First-principles data

Crystal  Space group  Case  Method  Ionization potential [eV]  experimental value
orthorhombic RbAuS(1 0 0)  #63  16.5 Å film  r2SCAN  4.30  -
MgZnO2  R-3m  (10-10) surface, 3.5 Å film  PBEsol  5.48  -
trigonal Al$_{2}$GaNP$_{2}$(11$\bar{2}$0)  #156  5.5 Å film  PBEsol  5.38  -
rocksalt PbS(0 0 1)  -  14.6 Å film  PBEsol  4.28  PbS (Fm-3m): ionisation energy 5 eV (photoemission threshold)